Calculated properties

rhombohedral B1 S1 Sb1 [R-3m], constrained to the SbBSe lattice by r²SCAN+rVV10 -> B_0 28 GPa
rhombohedral Al4 As4 Bi3 In3 [R3m] by SevenNet-0 (machine-learned potential) -> B_0 42 GPa
FeIr6Cu [P4/mmm] by DFT (PBEsol) -> B_0 229 GPa
Zr2TaC2 [C2/c] by PET-OMat-S (machine-learned potential) -> B_0 172 GPa
trigonal Cd2 Hg1 Se2 Te1 [P3m1] by Stillinger-Weber (force field) -> B_0 48 GPa
tetragonal Au1 Ga12 Pt1 Sr2 [I4/mmm], constrained to the Sr2PtAuAl12 lattice by PET-OMAD-S (machine-learned potential) -> B_0 56 GPa
cubic Co1 Li1 Si1 Zr1 [F-43m] by r2SCAN meta-GGA -> B_0 152 GPa
Zr2TiC2 [P4/mbm] by PET-OMAD-S (machine-learned potential) -> B_0 188 GPa
K2H4SnS2O10 [P-1] by MACE-MPA-0 (machine-learned potential) -> B_0 23 GPa
CaMoF6 [Fm-3m] by PET-OMat-S (machine-learned potential) -> B_0 56 GPa
Ba3MnO4 [R-3c] by rigid-ion Morse (force field) (remark: doubtful: it relaxed to a cell whose proportions differ from the given one's by over 8%) -> B_0 57 GPa
rhombohedral Cd1 O3 Sn1 [R32] by DFT (PBEsol) -> B_0 152 GPa; vs measured: Cd1 O3 Sn1 (phase not stated): bulk modulus = 185 GPa
trigonal Ca1 Cu2 O6 Zn3 [P31m] by MACE-MPA-0 (machine-learned potential) -> B_0 111 GPa
orthorhombic Cu2 In1 Rh1 [Pmm2], constrained to the RhAgCu2 lattice by r2SCAN meta-GGA -> B_0 199 GPa
cubic Cu7 Tl1 [Fm-3m] by r2SCAN meta-GGA -> B_0 137 GPa
RuNi6Cu [P4/mmm] by r2SCAN meta-GGA -> B_0 211 GPa